Simulation summary

Task: estimate the r2SCAN result for a Ga atom (bonded to 5 O; 3.15 Å from the defect) at an O vacancy (charge +2; the missing O was bonded to 2 Ga and 1 Zn; nearest metals Zn at 1.6 Å, Ga at 2.3 Å, Ga at 2.3 Å, Ga at 2.6 Å and Ga at 3.2 Å) in InGaZnO4 in the amorphous phase (remark: not checked against measurements; a learned potential made the glass; without the cell's charged background, about 0.2 eV higher per unit of positive charge; with the core hole its sign may differ).
Answer: Ga 1s binding energy shift in the initial-state approximation, relative to the Ga mean in the pristine film 0.00 eV and initial-state Ga 1s core-level binding energy shift relative to the same atom in the defect-free structure -0.12 eV